Calculated properties

With HSE06 on r2SCAN+rVV10 geometries, we obtain for monoclinic (P21/c) HfO2 (clamped to the polar phase's (101) plane at +1% biaxial strain, in its own lowest orientation) (remark: not checked against measurements; the monoclinic phase is strongly distorted) an energy difference from the polar Pca2_1 film, E − E_film(Pca2_1) of 27.1 meV per formula unit.
Calculations on ZrO₂:Mg (3.12 cat%) in the monoclinic P21/c phase with compensating V_O on 1.56% of sites (epitaxial constraint: polar phase (001), biaxial strain +1%, orientation of lowest energy for this phase, 1 SQS, Zr₃₁MgO₆₃) with DFT-LDA (remark: not checked against measurements) yield an energy difference from the polar Pca2_1 film, E − E_film(Pca2_1) of -38.7 meV per formula unit.
Calculations on La-doped antipolar orthorhombic Pbca Hf₀.₅Zr₀.₅O₂ with 6.25% La on the cation sites and 1.56% charge-compensating O vacancies on the O sites (epitaxial constraint: polar phase (111), biaxial strain +1%, orientation of lowest energy for this phase, 1 SQS, Hf₁₅Zr₁₅La₂O₆₃) with GGA-PBEsol (remark: not checked against measurements) yield an energy difference from the polar Pca2_1 film, E − E_film(Pca2_1) of -8.1 meV per formula unit.
With DFT-LDA, we obtain for tetragonal (P42/nmc) HfO2 with Ba on 3.12% of the cation sites and compensating vacancies on 1.56% of the O sites (clamped to the polar phase's (111) plane at 0% biaxial strain, in its own lowest orientation, one quasi-random Hf31BaO63 cell) (remark: the same calculation in r2SCAN+rVV10 missed its lab check; the tetragonal cell is distorted, and is tetragonal only on average) an energy difference from the polar Pca2_1 film, E − E_film(Pca2_1) of 37.3 meV per formula unit.
With HSE06 on r2SCAN+rVV10 geometries, we obtain for non-polar orthorhombic (Pbcn) HfO2 with Si on 6.25% of the cation sites (clamped to the polar phase's (001) plane at -3% biaxial strain, in its own lowest orientation, one quasi-random Hf30Si2O64 cell) (remark: not checked against measurements) an energy difference from the polar Pca2_1 film, E − E_film(Pca2_1) of -103.7 meV per formula unit.
Calculations on antipolar orthorhombic (Pbca) Hf0.5Zr0.5O2 with Y on 6.25% of the cation sites and compensating vacancies on 1.56% of the O sites (clamped to the polar phase's (001) plane at -1% biaxial strain, in its own lowest orientation, one quasi-random Hf15Zr15Y2O63 cell) with DFT-LDA (remark: not checked against measurements) yield an energy difference from the polar Pca2_1 film, E − E_film(Pca2_1) of -15.8 meV per formula unit.
With r²SCAN, we obtain for monoclinic (P21/c) HfO2 with Al on 6.25% of the cation sites and compensating vacancies on 1.56% of the O sites (clamped to the polar phase's (001) plane at +1% biaxial strain, in its own lowest orientation, one quasi-random Hf30Al2O63 cell) (remark: not checked against measurements) an energy difference from the polar Pca2_1 film, E − E_film(Pca2_1) of -59.1 meV per formula unit.
Calculations on tetragonal (P42/nmc) Hf0.5Zr0.5O2 with Sc on 6.25% of the cation sites and compensating vacancies on 1.56% of the O sites (clamped to the polar phase's (111) plane at 0% biaxial strain, in its own lowest orientation, one quasi-random Hf15Zr15Sc2O63 cell) with GGA-PBEsol (remark: the same calculation in r2SCAN+rVV10 missed its lab check) yield an energy difference from the polar Pca2_1 film, E − E_film(Pca2_1) of 33.0 meV per formula unit.
Calculations on Hf₀.₅Zr₀.₅O₂, tetragonal, S.G. P42/nmc, 6.25% of cation sites occupied by Ce (epitaxial constraint: polar phase (111), biaxial strain +1%, orientation of lowest energy for this phase, 1 SQS, Hf₁₅Zr₁₅Ce₂O₆₄) with r2SCAN+rVV10 (remark: this method missed its lab check) yield an energy difference from the polar Pca2_1 film, E − E_film(Pca2_1) of 39.6 meV per formula unit.
Calculations on antipolar Pbca-ZrO₂ with 6.25% of the host cations replaced by titanium (epitaxial constraint: polar phase (111), biaxial strain 0%, orientation of lowest energy for this phase, 1 SQS, Zr₃₀Ti₂O₆₄) with r²SCAN (remark: not checked against measurements) yield an energy difference from the polar Pca2_1 film, E − E_film(Pca2_1) of -2.7 meV per formula unit.
With r2SCAN+rVV10, we obtain for Hf₀.₅Zr₀.₅O₂:Gd (Pca2₁, 6.25% cation-site substitution, 1.56% of O sites vacant for charge balance) (epitaxial constraint: polar phase (001), biaxial strain -3%, orientation of lowest energy for this phase, 1 SQS, Hf₁₅Zr₁₅Gd₂O₆₃) (remark: not checked against measurements) an energy difference from the polar Pca2_1 film, E − E_film(Pca2_1) of -61.9 meV per formula unit.
With r2SCAN+rVV10, we obtain for HfO₂:Mg (Pca2₁, 3.12% cation-site substitution, 1.56% of O sites vacant for charge balance) (epitaxial constraint: polar phase (111), biaxial strain -3%, orientation of lowest energy for this phase, 1 SQS, Hf₃₁MgO₆₃) (remark: not checked against measurements) an energy difference from the polar Pca2_1 film, E − E_film(Pca2_1) of 0.0 meV per formula unit.
Calculations on HfO₂, tetragonal, S.G. P42/nmc, 6.25% of cation sites occupied by Ce (epitaxial constraint: polar phase (111), biaxial strain +2%, orientation of lowest energy for this phase, 1 SQS, Hf₃₀Ce₂O₆₄) with GGA-PBEsol (remark: the same calculation in r2SCAN+rVV10 missed its lab check; the tetragonal cell is distorted, and is tetragonal only on average) yield an energy difference from the polar Pca2_1 film, E − E_film(Pca2_1) of 22.1 meV per formula unit.
With DFT-LDA, we obtain for ZrO₂:Ca (Pca2₁, 3.12% cation-site substitution, 1.56% of O sites vacant for charge balance) (epitaxial constraint: polar phase (111), biaxial strain +1%, orientation of lowest energy for this phase, 1 SQS, Zr₃₁CaO₆₃) (remark: not checked against measurements) an energy difference from the polar Pca2_1 film, E − E_film(Pca2_1) of 0.0 meV per formula unit.
With r²SCAN, we obtain for monoclinic (P21/c) ZrO2 with Ge on 6.25% of the cation sites (clamped to the polar phase's (111) plane at 0% biaxial strain, in its own lowest orientation, one quasi-random Zr30Ge2O64 cell) (remark: not checked against measurements; the monoclinic phase is strongly distorted) an energy difference from the polar Pca2_1 film, E − E_film(Pca2_1) of 6.2 meV per formula unit.
Calculations on ZrO₂ in the tetragonal P42/nmc structure with Sc replacing 6.25% of the cations, charge-balanced by vacancies on 1.56% of the O sites (epitaxial constraint: polar phase (111), biaxial strain -1%, orientation of lowest energy for this phase, 1 SQS, Zr₃₀Sc₂O₆₃) with r²SCAN (remark: the same calculation in r2SCAN+rVV10 missed its lab check) yield an energy difference from the polar Pca2_1 film, E − E_film(Pca2_1) of 10.0 meV per formula unit.
With GGA-PBEsol, we obtain for Hf₀.₅Zr₀.₅O₂:Ti (Pca2₁, Ti on 6.25% of cation sites) (epitaxial constraint: polar phase (111), biaxial strain -1%, orientation of lowest energy for this phase, 1 SQS, Hf₁₅Zr₁₅Ti₂O₆₄) (remark: not checked against measurements) an energy difference from the polar Pca2_1 film, E − E_film(Pca2_1) of 0.0 meV per formula unit.